First-principles data

At the WC level, Ni₃PtSi₂ (P6̄m2, No. 187) (pressure: 3 GPa) shows an average volume per atom of 11.8 Å^3/atom.